Calculations on a Zn atom (bonded to 5 O; 3.37 Å from the defect) at interstitial H (charge -1; as H on metal; nearest metals Zn at 1.7 Å, In at 2.1 Å, Zn at 2.3 Å, Ga at 2.6 Å and In at 3.2 Å) in amorphous 1:1:2 indium-gallium-zinc oxide with HSE06 on r²SCAN geometries (remark: such values missed their lab check; a learned potential made the glass; usually not the lowest form at this charge) yield a C_Q(⁶⁷Zn) of -22.4 MHz.